Computed values

Pb2TiTaO6 [P4/mmm] was studied in DFT (PBEsol), where its density of states within about 0.2 eV of the Fermi level equals 0.293 states/eV per atom.
PbGeCSi [R3m, #160] (under an applied pressure of 16 GPa) was studied in revPBE, where its density of states within about 0.2 eV of the Fermi level equals 0.321 states/eV per atom and its mean Fermi velocity equals 10.36 10⁵ m/s.
Within DFT (PBE), FeSrOTe [Cmcm, #63] is found to have a density of states within about 0.2 eV of the Fermi level of 0.467 states/eV per atom, a spin polarisation near the Fermi level of -42.32 % and a largest spin moment on one atom of 2.971 μB.
Within DFT (PBEsol), CuLi4F5 [I4/mmm, #139] is found to have a density of states within about 0.2 eV of the Fermi level of 0.075 states/eV per atom, a shear modulus (Hill average) of 20.52 GPa, a Young's modulus (Hill average) of 55.63 GPa, an elastic constant C11 of 132.6 GPa, an elastic constant C12 of 65.55 GPa and an elastic constant C13 of 46.29 GPa.
Within PW91, AlMnLa2O6 [P4/mmm, #123] (under an applied pressure of 12 GPa) is found to have a density of states within about 0.2 eV of the Fermi level of 0.240 states/eV per atom.
Within DFT (LDA), Tl3Ca [Pm-3m, #221] is found to have a density of states within about 0.2 eV of the Fermi level of 0.613 states/eV per atom.
Within SCAN, Al2Ga2N3P [P3m1, #156] is found to have a density of states within about 0.2 eV of the Fermi level of 0.047 states/eV per atom.
Within DFT (PBE), WVN2 [Pmm2, #25] (under an applied pressure of 2.5 GPa) is found to have a density of states within about 0.2 eV of the Fermi level of 0.471 states/eV per atom and a mean Fermi velocity of 4.039 10⁵ m/s.